Simulation summary

ordered Sn0.25Ge0.75 (No. 160)
functional: PBE+D3(BJ)
calculated band gap: 0.00 eV

ordered InP0.2As0.6Sb0.2 (No. 8)
functional: r2SCAN
unit cell dimension a: 14.43 Å
length of lattice vector b: 4.357 Å
unit cell dimension c: 10.66 Å

orthorhombic NiGe, (1 0 0) face, 8.0 Å slab
functional: r2SCAN+rVV10
surface formation energy: 2.22 J/m2

BiSbSe2Te (No. 166), nanosheet, 3L
functional: PBE+D3(BJ)
average nearest-neighbor distance: 2.904 Å
thickness t measured between outermost atomic centres: 26.48 Å
average interlayer spacing: 9.632 Å

GaAlAs2 (Cm), (010) surface, 4.0 Å film
functional: PBEsol
surface formation energy: 0.62 J/m2

fluorite-type PtSn2 (Fm-3m), (111) surface, 3.8 Å film
functional: PBE
surface formation energy: 0.58 J/m2

Si5C, (11-20)-oriented slab, ~7 Å slab cut parallel to the {110} planes of the cubic parent structure
functional: rSCAN
workfunction: 5.06 eV

TaSi2, (0001) film, about 9 Å thick, with Mo for the outermost Ta
functional: PBE
workfunction: 4.44 eV